{"formula": "CaF2-type cobalt disilicide", "case": "Co-site As, 1-in-8 replacement", "xc": "r²SCAN", "substitution energy [eV]": 2.70}
{"formula": "PtNi6Ge", "sg": "P-6m2", "xc": "MS-PBEl", "density of states within about 0.4 eV of the Fermi level [states/eV per atom]": 1.012, "spin polarisation near the Fermi level [%]": -45.70, "largest spin moment on one atom [μB]": 0.576}